## ScPd<sub>2</sub>Cu(100) slab (No. 139), 6.0 Å thick
DFT-PBEsol results
work function: 4.12 eV

## TiHg(101) slab (No. 123), 14.4 Å thick
DFT-r2SCAN results
work function: 4.40 eV

## Hf2InN (R-3m), C substituting for N, 1 in 7
rMS-RPBEl results
remark: doubtful: it includes the strain energy of another functional's geometry
substitution energy E<sub>sub</sub>: 0.65 eV

## Sc<sub>2</sub>IrCo (No. 123), Ti<sub>Sc</sub> center, substitution level 1/16
DFT-r2SCAN results
remark: doubtful
length of lattice vector a: 4.506 Å
c: 3.162 Å
average distance from the dopant site to its 8 nearest neighbors: 2.679 Å
ΔV/V (per-atom volumes): -0.730 %

## ScInGaCrO<sub>6</sub> (No. 146)
DFT-r2SCAN results
polycrystalline transverse sound velocity: 3.942 km/s
Debye temperature from elastic constants: 591.8 K

## WMoSSe<sub>3</sub> (No. 160), neutral V<sub>W</sub> center, 24-atom supercell
r2SCAN+D3(BJ) results
mean radial shift ⟨Δr⟩ of the defect's first neighbours (negative if inward): -0.016 Å
maximum change in position of a host atom: 0.082 Å

## Cs<sub>2</sub>Mg<sub>2</sub>Zn<sub>6</sub>As<sub>3</sub>P<sub>3</sub> (No. 5)
DFT-HSE06 results
remark: doubtful: it includes the strain energy of another functional's geometry
E<sub>form</sub>: -0.49 eV/atom

## orthorhombic UH2O4 (Cmce), Pu substitutional on U, 1 out of 8
DFT-r2SCAN results
total magnetization of the cell: 2 μ_B
maximum atom-resolved spin moment: 2.260 μ_B